crystal	space group	case	theory	remark	result
PdSiSe	Pca21	-	DFT-r2SCAN	doubtful: the gap is so narrow that the bands may be inverted	orientationally averaged effective hole mass (harmonic average) 0.326 m₀
HgGa2Te2Se2	P1	-	DFT-PBEsol	-	orientationally averaged effective hole mass (harmonic average) 0.174 m₀; isotropic shear modulus μ (Hill approximation) 18.26 GPa; E_VRH 46.15 GPa; Poisson's ratio (Hill) 0.264; vL (polycrystal) 3.011 km s⁻¹
C4H8N10O8	P-1	-	HSE06+D3(BJ)	doubtful	orientationally averaged effective hole mass (harmonic average) 6.679 m₀
ordered CdS0.5Se0.5	P3m1	+1.12% [11-20]/[1-100] shear strain	DFT-PBEsol	-	orientationally averaged effective hole mass (harmonic average) 0.242 m₀; E_strain 0.154 meV atom⁻¹; shear stress τ 0.173 GPa
YGa2AlN4	C2/m	-	DFT-PBEsol	-	orientationally averaged effective hole mass (harmonic average) 0.598 m₀
In4Al3As4P3	R3m	under 6 GPa	DFT-r2SCAN	-	orientationally averaged effective hole mass (harmonic average) 0.251 m₀
AlGaSSe2	P1	-	DFT-r2SCAN	-	orientationally averaged effective hole mass (harmonic average) 0.493 m₀; relative energy E_rel (reference: Pmm2 ordering) 1.218 meV atom⁻¹
Ga2AsPO6	R3m	-	DFT-PBEsol	-	orientationally averaged effective hole mass (harmonic average) 3.592 m₀
GaLuO3	R3m	-	rev-vdW-DF2	-	orientationally averaged effective hole mass (harmonic average) 1.359 m₀
LaYO3	Imma	(100)-plane biaxial strain: -1%	HLE16	-	orientationally averaged effective hole mass (harmonic average) 1.597 m₀
La2NiZnO6	R-3	-	rSCAN	doubtful	orientationally averaged effective hole mass (harmonic average) 1.173 m₀
C8H26Al2N4	P-1	at 4.5 GPa	r²SCAN+D3(BJ)	-	orientationally averaged effective hole mass (harmonic average) 3.153 m₀